SCAN predicts that Mo2 S3 Te1 [P3̄m1] has a theoretical widest gap near the Fermi level of 0.277 eV and a theoretical gap between filled and empty levels of 0.277 eV.
rev-vdW-DF2 predicts that aluminum substituting for zinc in Au1 Cs1 Se2 Zn1 [Cmme] (dopant: Al, 25%) has a theoretical widest gap near the Fermi level of 1.273 eV and a theoretical gap between filled and empty levels of 0.000 eV.
HISS predicts that a freestanding sheet of Ga1 In1 Te2 has a theoretical widest gap near the Fermi level of 2.305 eV and a theoretical gap between filled and empty levels of 2.305 eV.
HSE06 hybrid DFT predicts that platinum substituting for vanadium in tetragonal scheelite bismuth orthovanadate (1 of 4 replaced) has a theoretical widest gap near the Fermi level of 1.372 eV and a theoretical gap between filled and empty levels of 0.000 eV.
HSE06 hybrid DFT gives a neutral vacancy on the tellurium sublattice in Al1 Cu1 Se1 Te1 [I2₁2₁2₁] (32 atoms per supercell) a theoretical widest gap near the Fermi level of 1.814 eV and a theoretical gap between filled and empty levels of 1.814 eV.
BEEF-vdW predicts that a neutral interstitial oxygen atom in Bi1 Br6 In1 Tl2 [R3] (30 atoms per supercell) has a theoretical widest gap near the Fermi level of 1.375 eV and a theoretical gap between filled and empty levels of 1.375 eV.
HSE12 gives the neutral magnesium self-interstitial in Ge2 I6 Mg1 [P1̄] (36 atoms per supercell) a theoretical widest gap near the Fermi level of 2.352 eV and a theoretical gap between filled and empty levels of 2.352 eV.
HSE06 hybrid DFT predicts that antimony substituting for phosphorus (site 2 of 2) in iridium diphosphide (IrP₂) [P2₁/c] (dopant: Sb, 12.5%) has a theoretical widest gap near the Fermi level of 0.926 eV and a theoretical gap between filled and empty levels of 0.926 eV. In experiments on undoped IrP2 (arsenopyrite, P21/c), the optical gap is 1.1 eV (single crystal, 295 K, contains 0.24 wt% Sn and 0.006 wt% Cu, optical absorption).
r2SCAN50 gives Li2 Mo2 O10 U1 [P1̄] a theoretical widest gap near the Fermi level of 8.371 eV and a theoretical gap between filled and empty levels of 8.371 eV.
HSE06 hybrid DFT gives a neutral vacancy on the scandium sublattice (site 1 of 3) in N7 Sc6 Y1 [Immm] (28 atoms per supercell) a theoretical widest gap near the Fermi level of 1.378 eV and a theoretical gap between filled and empty levels of 0.000 eV.
HSE06 hybrid DFT gives a neutral vacancy on the gallium sublattice (site 2 of 3) in As4 Ga3 In3 P2 [P3m1] (48 atoms per supercell) (remark: doubtful) a theoretical widest gap near the Fermi level of 0.406 eV, a net spin moment of the cell of 0.500 μB and a largest spin moment on one atom of 0.060 μB.
r2SCAN meta-GGA gives neutral aluminum on the indium site (next to 4 P) in Al1 In3 P3 Sb1 [Pm] (32 atoms per supercell) a theoretical widest gap near the Fermi level of 0.249 eV and a theoretical gap between filled and empty levels of 0.249 eV.
HSE06 hybrid DFT gives a neutral Pb vacancy (site 1 of 3) in Pb4SSe3 [Pmm2] (32-atom cell) a theoretical widest gap near the Fermi level of 0.683 eV, a theoretical gap between filled and empty levels of 0.000 eV and a largest spin moment on one atom of 0.000 μB.
HSE06 hybrid DFT gives Ge2 K2 O7 Pb2 [P3̄] a theoretical widest gap near the Fermi level of 4.222 eV and a theoretical gap between filled and empty levels of 4.222 eV.
DD-RSH-CAM predicts that a neutral vacancy on the fluorine sublattice in Cd1 F6 Ga1 In1 [P312] (27 atoms per supercell) has a theoretical widest gap near the Fermi level of 3.426 eV, a theoretical gap between filled and empty levels of 2.722 eV, a net spin moment of the cell of 1 μB and a largest spin moment on one atom of 0.124 μB.
CAM-B3LYP predicts that Pb substituting for Ge in BeGeSb2 [I-42d] (1 in 10) has a theoretical widest gap near the Fermi level of 2.782 eV and a theoretical gap between filled and empty levels of 2.782 eV.
HISS gives iodine substituting for chlorine in Cl1 Lu1 O4 W1 [P1̄] (1 of 4 replaced) a theoretical widest gap near the Fermi level of 4.045 eV and a theoretical gap between filled and empty levels of 4.045 eV.
HSE06 hybrid DFT predicts that tin substituting for arsenic (next to 1 Al and 3 Ga) in Al1 As3 Ga1 In1 [P3m1] (1 of 12 replaced) has a theoretical widest gap near the Fermi level of 0.625 eV and a theoretical gap between filled and empty levels of 0.000 eV.
SCAN+rVV10 predicts that Ca1 Na1 O4 V1 [Cmcm] has a theoretical widest gap near the Fermi level of 4.076 eV and a theoretical gap between filled and empty levels of 4.076 eV.
r2SCAN meta-GGA gives a neutral vacancy on the gold sublattice in Au1 F5 Mg1 [P1̄] (28 atoms per supercell) (remark: doubtful) a theoretical widest gap near the Fermi level of 1.045 eV.
HISS predicts that In2Ga3AlSb6 [P-4m2] has a theoretical widest gap near the Fermi level of 1.063 eV and a theoretical gap between filled and empty levels of 1.063 eV.
rMS-RPBEl gives Cl6 Cs2 Li1 Tl1 [Fm3̄m] a theoretical widest gap near the Fermi level of 3.727 eV and a theoretical gap between filled and empty levels of 1.958 eV.
DD-RSH-CAM predicts that lutetium substituting for lanthanum in Cs1 La1 S1 Te1 [R3m] (1 of 13 replaced) has a theoretical widest gap near the Fermi level of 2.847 eV and a theoretical gap between filled and empty levels of 2.847 eV.
B3PW91 predicts that cinnabar-type HgSe [P3221] has a theoretical widest gap near the Fermi level of 1.525 eV and a theoretical gap between filled and empty levels of 1.525 eV. In experiments on HgSe (F-43m), the band gap is 0.0 eV (zero-gap material).
HSE06 hybrid DFT predicts that fluorine substituting for oxygen (next to 2 Ge) in melilite-type Ba₂CuGe₂O₇ (1 of 28 replaced) (remark: doubtful: the run may have ended in a false, metastable or unconverged electronic or spin state) has a theoretical widest gap near the Fermi level of 2.934 eV, a theoretical gap between filled and empty levels of 0.000 eV and a largest spin moment on one atom of 0.603 μB.
DFT (PBEsol) predicts that phosphorus substituting for selenium in Mg1 Se1 Te1 Zn1 [R3m] (1 of 16 replaced) has a theoretical widest gap near the Fermi level of 1.554 eV and a theoretical gap between filled and empty levels of 0.000 eV.
HSE06+D3(BJ) gives the neutral hafnium self-interstitial in Hf1 S2 Se2 Zr1 [P2/m] (24 atoms per supercell) a theoretical widest gap near the Fermi level of 0.487 eV and a theoretical gap between filled and empty levels of 0.000 eV.
DD-r2SCANH gives dicesium carbonate (Cs₂CO₃) [P2₁/c] a theoretical widest gap near the Fermi level of 7.371 eV and a theoretical gap between filled and empty levels of 7.371 eV.
r2SCAN meta-GGA gives iridium substituting for vanadium in B-vanadia (1 of 8 replaced) a theoretical widest gap near the Fermi level of 0.317 eV and a theoretical gap between filled and empty levels of 0.317 eV. When undoped V2O5 (Pmmn) is measured, the band gap is 2.2 eV.
r2SCAN+D3(BJ)-ATM gives phosphorus substituting for oxygen in Ba2 La1 O6 Ta1 [R3̄] (1 of 18 replaced) a theoretical widest gap near the Fermi level of 0.989 eV and a theoretical gap between filled and empty levels of 0.264 eV.
HSE06 hybrid DFT gives a neutral Sn vacancy in MgGaSnN3 [Cc] (36-atom cell) (remark: doubtful) a theoretical widest gap near the Fermi level of 1.085 eV.
TPSSh gives aluminum substituting for indium (site 2 of 2) in 3R-indium(II) selenide (dopant: Al, 12.5%) a theoretical widest gap near the Fermi level of 1.320 eV and a theoretical gap between filled and empty levels of 1.320 eV. Experimentally, undoped InSe (rhombohedral, R3m) has a band gap of 1.32 eV (indirect).